{"formula": "2H-MoS2", "case": "Nb(Mo), each chemical potential set to the energy per atom of the pure element", "xc": "r2SCAN+rVV10 with HSE06 band edges", "remark": "not checked against measurements", "ΔH_f (E_F = E_VBM + E_g/2) [eV]": -1.19, "defect charge state q (E_F at midgap) [e]": -1}
{"formula": "rutile GeO2", "sg": "P42/mnm, #136", "case": "C(O), each chemical potential set to the energy per atom of the pure element", "xc": "HSE06", "remark": "not checked against measurements", "ΔH_f (E_F = E_VBM + E_g/2) [eV]": 7.52, "defect charge state q (E_F at midgap) [e]": 0.00, "formation energy at the VBM for charge state 0 [eV]": 7.52, "formation energy at the VBM for charge state -1 [eV]": 9.63}
{"formula": "zinc-blende GaP", "sg": "F-43m, #216", "case": "N(i), each chemical potential set to the energy per atom of the pure element", "xc": "HSE06", "remark": "a lower state may be missing; not checked against measurements", "ΔH_f (E_F = E_VBM + E_g/2) [eV]": 2.76, "defect charge state q (E_F at midgap) [e]": 0.00, "formation energy at the VBM for charge state +1 [eV]": 2.30, "formation energy at the VBM for charge state 0 [eV]": 2.76, "formation energy at the VBM for charge state -1 [eV]": 4.20}
{"formula": "h-BN", "sg": "P63/mmc, #194", "case": "Sb(B), each chemical potential set to the energy per atom of the pure element", "xc": "r2SCAN+rVV10 with HSE06 band edges", "remark": "not converged with the cell's size; not checked against measurements", "ΔH_f (E_F = E_VBM + E_g/2) [eV]": 6.57, "defect charge state q (E_F at midgap) [e]": 0.00}
{"formula": "In4AsP3", "sg": "P-43m", "case": "interstitial N, an ordered alloy, with the pure elements as reservoirs", "xc": "HSE06", "remark": "a lower state may be missing; not checked against measurements", "ΔH_f (E_F = E_VBM + E_g/2) [eV]": 2.54, "defect charge state q (E_F at midgap) [e]": 0.00, "formation energy at the VBM for charge state +1 [eV]": 2.22, "formation energy at the VBM for charge state 0 [eV]": 2.54}
{"formula": "Al7BN8", "sg": "Cm, #8", "case": "S(N), chemically ordered alloy, host site 2a with 1 B/3 Al coordination, d_avg = 1.83 Å, Δμ = 0 relative to the pure elements", "xc": "r2SCAN with HSE06 band edges", "remark": "a lower state may be missing; not converged with the cell's size; not checked against measurements", "ΔH_f (E_F = E_VBM + E_g/2) [eV]": 1.89, "defect charge state q (E_F at midgap) [e]": 1}
{"formula": "zinc-blende ZnTe", "case": "N(i), each chemical potential set to the energy per atom of the pure element", "xc": "HSE06", "remark": "a lower state may be missing; not checked against measurements", "ΔH_f (E_F = E_VBM + E_g/2) [eV]": 3.78, "defect charge state q (E_F at midgap) [e]": -1, "formation energy at the VBM for charge state +1 [eV]": 3.56, "formation energy at the VBM for charge state 0 [eV]": 3.88, "formation energy at the VBM for charge state -1 [eV]": 4.94, "formation energy at the VBM for charge state -3 [eV]": 9.17}
{"formula": "hexagonal La2O3", "case": "Mo(i), each chemical potential set to the energy per atom of the pure element", "xc": "HSE06", "remark": "a lower state may be missing; a hybrid suits this metal reservoir poorly; not checked against measurements", "ΔH_f (E_F = E_VBM + E_g/2) [eV]": 2.85, "defect charge state q (E_F at midgap) [e]": 3, "formation energy at the VBM for charge state +4 [eV]": -7.26, "formation energy at the VBM for charge state +3 [eV]": -5.06, "formation energy at the VBM for charge state +2 [eV]": -2.07, "formation energy at the VBM for charge state +1 [eV]": 1.02}
{"formula": "ferroelectric LiTaO3", "sg": "R3c", "case": "B on Li's site, with the pure elements as reservoirs", "xc": "r2SCAN with HSE06 band edges", "remark": "not checked against measurements", "ΔH_f (E_F = E_VBM + E_g/2) [eV]": 0.21, "defect charge state q (E_F at midgap) [e]": 2}
{"formula": "tetragonal BaTiO3", "sg": "P4mm, #99", "case": "P(i), each chemical potential set to the energy per atom of the pure element", "xc": "rev-vdW-DF2 with HSE06 band edges", "remark": "the perfect host is probably unstable at 0 K; a lower state may be missing; an unsure finite-size correction; not checked against measurements", "ΔH_f (E_F = E_VBM + E_g/2) [eV]": 0.98, "defect charge state q (E_F at midgap) [e]": 5}
{"formula": "wurtzite CdS", "case": "B(i), each chemical potential set to the energy per atom of the pure element", "xc": "HSE06", "remark": "a lower state may be missing; not checked against measurements", "ΔH_f (E_F = E_VBM + E_g/2) [eV]": 2.29, "defect charge state q (E_F at midgap) [e]": 3, "formation energy at the VBM for charge state +3 [eV]": -1.05, "formation energy at the VBM for charge state +1 [eV]": 1.92, "formation energy at the VBM for charge state 0 [eV]": 4.04}
{"formula": "2H-AlN", "case": "W(Al), each chemical potential set to the energy per atom of the pure element", "xc": "HSE06", "remark": "a hybrid suits this metal reservoir poorly; not checked against measurements", "ΔH_f (E_F = E_VBM + E_g/2) [eV]": 5.30, "defect charge state q (E_F at midgap) [e]": 1, "formation energy at the VBM for charge state +3 [eV]": -1.41, "formation energy at the VBM for charge state +2 [eV]": 0.25, "formation energy at the VBM for charge state +1 [eV]": 2.50, "formation energy at the VBM for charge state 0 [eV]": 6.57}
{"formula": "α-GeTe", "sg": "R3m", "case": "Si on Te's site, with the pure elements as reservoirs", "xc": "rev-vdW-DF2 with HSE06 band edges", "remark": "not checked against measurements", "ΔH_f (E_F = E_VBM + E_g/2) [eV]": 0.92, "defect charge state q (E_F at midgap) [e]": -2}
{"formula": "HfO2", "sg": "Pca21", "case": "interstitial N, with the pure elements as reservoirs", "xc": "HSE06", "remark": "a lower state may be missing; not checked against measurements", "ΔH_f (E_F = E_VBM + E_g/2) [eV]": 4.52, "defect charge state q (E_F at midgap) [e]": -1, "formation energy at the VBM for charge state +3 [eV]": -0.24, "formation energy at the VBM for charge state +2 [eV]": 1.20, "formation energy at the VBM for charge state +1 [eV]": 2.65, "formation energy at the VBM for charge state 0 [eV]": 4.87}
{"formula": "rutile MgF2", "sg": "P42/mnm, #136", "case": "Hf(Mg), each chemical potential set to the energy per atom of the pure element", "xc": "HSE06", "remark": "a hybrid suits this metal reservoir poorly; not checked against measurements", "ΔH_f (E_F = E_VBM + E_g/2) [eV]": 0.09, "defect charge state q (E_F at midgap) [e]": 2, "formation energy at the VBM for charge state +2 [eV]": -9.37, "formation energy at the VBM for charge state +1 [eV]": -3.31, "formation energy at the VBM for charge state 0 [eV]": 5.16, "formation energy at the VBM for charge state -1 [eV]": 14.05}
{"formula": "rhombohedral LiNbO3", "sg": "R3c, #161", "case": "Na(Li), each chemical potential set to the energy per atom of the pure element", "xc": "HSE06", "remark": "not checked against measurements", "ΔH_f (E_F = E_VBM + E_g/2) [eV]": 0.78, "defect charge state q (E_F at midgap) [e]": 0.00, "formation energy at the VBM for charge state 0 [eV]": 0.78}
{"formula": "cristobalite-like GeSe2", "sg": "I-42d, #122", "case": "C(i), each chemical potential set to the energy per atom of the pure element", "xc": "HSE06", "remark": "a lower state may be missing; not checked against measurements", "ΔH_f (E_F = E_VBM + E_g/2) [eV]": 3.18, "defect charge state q (E_F at midgap) [e]": 0.00, "formation energy at the VBM for charge state +2 [eV]": 2.25, "formation energy at the VBM for charge state 0 [eV]": 3.18, "formation energy at the VBM for charge state -1 [eV]": 5.16, "formation energy at the VBM for charge state -2 [eV]": 7.37}
{"formula": "GeAsSe", "sg": "Pnna, #52", "case": "H(i), each chemical potential set to the energy per atom of the pure element", "xc": "r2SCAN+rVV10 with HSE06 band edges", "remark": "a lower state may be missing; not checked against measurements", "ΔH_f (E_F = E_VBM + E_g/2) [eV]": 0.65, "defect charge state q (E_F at midgap) [e]": 1}
{"formula": "cuprite Cu2O", "case": "Ge(Cu), each chemical potential set to the energy per atom of the pure element", "xc": "rev-vdW-DF2 with HSE06 band edges", "remark": "not checked against measurements", "ΔH_f (E_F = E_VBM + E_g/2) [eV]": 0.53, "defect charge state q (E_F at midgap) [e]": 1}
{"formula": "diamond-cubic Ge", "sg": "Fd-3m, #227", "case": "Zr(Ge), each chemical potential set to the energy per atom of the pure element", "xc": "HSE06", "remark": "an unsure finite-size correction; a hybrid suits this metal reservoir poorly; not checked against measurements", "ΔH_f (E_F = E_VBM + E_g/2) [eV]": 1.63, "defect charge state q (E_F at midgap) [e]": 0.00, "formation energy at the VBM for charge state 0 [eV]": 1.63}
{"formula": "2H-WSe2", "case": "Co(W), each chemical potential set to the energy per atom of the pure element", "xc": "r2SCAN+rVV10 with HSE06 band edges", "remark": "not checked against measurements", "ΔH_f (E_F = E_VBM + E_g/2) [eV]": 3.14, "defect charge state q (E_F at midgap) [e]": 0.00}
{"formula": "beta-Ga2O3", "sg": "C2/m", "case": "Ni on Ga's site, on the 4i site with 6 O neighbours at a mean 2.00 Å, with the pure elements as reservoirs", "xc": "rev-vdW-DF2 with HSE06 band edges", "remark": "not checked against measurements", "ΔH_f (E_F = E_VBM + E_g/2) [eV]": 3.23, "defect charge state q (E_F at midgap) [e]": 0.00}
{"formula": "trigonal Te", "sg": "P3121, #152", "case": "Br(Te), each chemical potential set to the energy per atom of the pure element", "xc": "rev-vdW-DF2 with HSE06 band edges", "remark": "an unsure finite-size correction; not checked against measurements", "ΔH_f (E_F = E_VBM + E_g/2) [eV]": -0.01, "defect charge state q (E_F at midgap) [e]": 1}
{"formula": "zinc-blende BP", "case": "Na(B), each chemical potential set to the energy per atom of the pure element", "xc": "rev-vdW-DF2 with HSE06 band edges", "remark": "not converged with the cell's size; not checked against measurements", "ΔH_f (E_F = E_VBM + E_g/2) [eV]": 6.26, "defect charge state q (E_F at midgap) [e]": 0.00}